Simulation summary

formula & system & theory & remark & ¹⁷O quadrupole coupling C_Q (eQV_zz/h) [MHz] \\
\hline
amorphous InGaZnO4 & O atom (bonded to 3 In; 2.70 Å from the defect) at interstitial H (charge -1; as a hydroxyl; nearest metals Zn at 2.4 Å, Ga at 2.4 Å, Zn at 2.7 Å, In at 3.1 Å and In at 3.3 Å) & HSE06 on r²SCAN geometries & such values missed their lab check; a learned potential made the glass; metals trap two of the electrons, and in HSE06 such forms are almost never as stable as charge +1; includes a lasting rearrangement of the glass & 4.80 \\